At the GGA-PBEsol level, TaNbP2 (space group Imm2) (-1% uniaxial strain along [100]) shows a strain energy of 1.269 meV atom⁻¹ and a stress along the uniaxial loading direction (positive for tension) of -2.601 GPa.
According to PET-OMat-S (machine-learned potential), In6As5Sb (space group P3m1) (-4.5% biaxial strain in the (11-20) plane) has a strain energy of 35.76 meV atom⁻¹ and an average in-plane normal stress (+ tensile, − compressive) of -4.127 GPa.
At the PET-MAD-S 1.6 (machine-learned potential) level, Sn9Si3O16 (space group C222) (+1.5% biaxial strain in the (001) plane) shows a strain energy of 3.149 meV atom⁻¹ and an average in-plane normal stress (+ tensile, − compressive) of 2.255 GPa.
At the SevenNet-0 (machine-learned potential) level, orthorhombic MoHfP₂ (space group Imm2) (under uniaxial strain of -2.4% in the [001] direction) (remark: doubtful: it relaxed to a cell whose proportions differ from the given one's by over 8%) shows a strain energy of 3.748 meV atom⁻¹ and a stress along the uniaxial loading direction (positive for tension) of -3.073 GPa.
According to GGA-PBEsol, tetragonal Sn₂LaKO₆ (space group P4/mmm) ((100) biaxial strain, ε = -1.6%) has a strain energy of 8.081 meV atom⁻¹ and an average in-plane normal stress (+ tensile, − compressive) of -5.958 GPa.
At the r²SCAN level, tetragonal Yb₂SO (space group P4/mmm) (biaxially strained by +2% in the (001) plane, cell otherwise fixed) shows a strain energy of 9.683 meV atom⁻¹ and an average in-plane normal stress (+ tensile, − compressive) of 4.138 GPa.
At the SevenNet-l3i5 (machine-learned potential) level, InGaPSb (space group R3m) (+1.5% uniaxial strain along [0001]) shows a strain energy of 1.187 meV atom⁻¹ and a stress along the uniaxial loading direction (positive for tension) of 0.907 GPa.
According to GGA-PBEsol, orthorhombic Zr₃N₂O₃ (space group Cmcm) (under uniaxial strain of -1% in the [001] direction) has a strain energy of 1.187 meV atom⁻¹ and a stress along the uniaxial loading direction (positive for tension) of -2.616 GPa.